Simulation summary

(110) PtFeHf$_2$Sb$_2$ surface [No. 122], 6.6 Å film | DFT (PBEsol) | magnetic moment: 0.10 μB/atom
ZrBaN$_2$, (100)-oriented film, about 10 Å thick, with Pb for the outermost Ba | HSE06 hybrid DFT | calculated band gap: 2.20 eV
TeS [P1], Se substituting for S (site 3 of 3), 1 in 12 | DFT (PBEsol) | a-axis length: 4.068 Å | b: 4.168 Å | c lattice constant: 10.52 Å | mean nearest-neighbor distance d$_{NN}$ of the dopant site: 2.298 Å | volumetric strain based on volume per atom: 0.335 %
rubidium strontium chloride (RbSrCl3) [#62], (100) surface, 7.9-Å-thick slab | PET-OMat-S (machine-learned potential) | surface energy γ: 0.22 J/m2
PdNiSn4 [P4/mmm], (101) surface, 14.6 Å film | HSE06 hybrid DFT | E$_{vac}$ − E$_F$: 4.25 eV
Al$_8$Sc$_3$La [No. 8], $\mathrm{Mg_{Sc}}$ center (next to 12 Al, 3 La and 1 Sc), 1 in 9 | DFT (PBEsol) | substitution energy E$_{sub}$: 1.02 eV
(010) OsCsNO$_3$ surface [No. 62], 7.3 Å film | HISS+SOC | VBM depth below vacuum: 8.58 eV
Rb2PdI6 [Fm-3m], (111) surface, 19.1 Å film | DFT (PBEsol) (remark: doubtful) | E$_{vac}$ − E$_F$: 5.34 eV